Computed values

According to HSE06 hybrid DFT, rhombohedral V$_2$SCl$_2$ (space group R3m) has a calculated smallest direct band-gap energy E$_g$,dir of 3.68 eV and a mass density of 3.18 g/cm3. At the HSE06 hybrid DFT level, monoclinic RbAu$_2$TaSe$_4$ (space group P2) shows a calculated smallest direct band-gap energy E$_g$,dir of 2.40 eV. According to HSE06 hybrid DFT, monoclinic PbSn$_2$BrF$_5$ (space group Cm) has a calculated smallest direct band-gap energy E$_g$,dir of 4.03 eV. According to HSE06 hybrid DFT, orthorhombic Cs$_2$Zn$_3$S$_4$ (space group Ibam) has a calculated smallest direct band-gap energy E$_g$,dir of 4.09 eV.